Calculated properties

[hybrid DFT (HSE06)] rhombohedral CaIrGe2 (R-3m): Debye temperature (elastic) = 237.9 K
[DFT-PBEsol] rhombohedral BaLiCu2 (R3m): Debye temperature (elastic) = 177.5 K
[MACE-MPA-0 (machine-learned potential)] Sn3C2Ge (Imm2): Debye temperature (elastic) = 290.3 K
[DFT-PBEsol] rhombohedral Cd2Zn3S3Se2 (R3m): Debye temperature (elastic) = 257.0 K
[DFT-PBEsol] monoclinic LaHgHfSb3 (P21/m): Debye temperature (elastic) = 192.0 K
[hybrid DFT (HSE06)] rhombohedral MgSc2N (R-3m): Debye temperature (elastic) = 553.4 K
[DFT-PBEsol] CaSnSeO6 (P312): Debye temperature (elastic) = 471.2 K
[PET-OMAD-S (machine-learned potential)] AlPS2Te2 (P1): Debye temperature (elastic) = 184.7 K
[DFT-PBEsol] orthorhombic W2Ru5Ag (Amm2): Debye temperature (elastic) = 454.6 K
[DFT-PBEsol] tetragonal Ti2TaIn (P4/mmm): Debye temperature (elastic) = 322.0 K
[DFT-PBEsol] tetragonal AgCuZnAl (P4mm): Debye temperature (elastic) = 304.6 K
[DFT-PBEsol] rhombohedral CaSrBiAsO6 (R3): Debye temperature (elastic) = 410.6 K
[DFT-PBEsol] tetragonal ZrZnGa2 (P4/mmm): Debye temperature (elastic) = 402.2 K
[HSE12] orthorhombic Mg2ZnS2Se (Cmc21): Debye temperature (elastic) = 319.7 K
[DFT-PBEsol] hexagonal KLiSe (P-6m2): Debye temperature (elastic) = 270.9 K
[DFT-PBEsol] tetragonal TiHfSb (I4mm): Debye temperature (elastic) = 317.4 K
[PET-MAD-S 1.6 (machine-learned potential)] trigonal NaLiNb2O4 (P-3m1), 1:1 superlattice: Debye temperature (elastic) = 615.2 K
[DFT-PBEsol] monoclinic CdI2Cl (C2): Debye temperature (elastic) = 72.53 K
[PET-MAD-S 1.6+D3(BJ) (machine-learned potential)] monoclinic NaLi3H4Se4 (C2): Debye temperature (elastic) = 207.9 K
[hybrid DFT (HSE06)] monoclinic Ag2SiS3 (Cc): Debye temperature (elastic) = 233.5 K
[hybrid DFT (HSE06)] Y2LiSn (P4/mmm): Debye temperature (elastic) = 300.2 K
[DFT-PBEsol] tetragonal W2GaP (P4mm): Debye temperature (elastic) = 440.3 K
[DFT-PBEsol] rhombohedral Cd6MgTe7 (R3m): Debye temperature (elastic) = 162.6 K
[DFT-PBEsol] trigonal InAl5P4Sb2 (P3m1): Debye temperature (elastic) = 339.1 K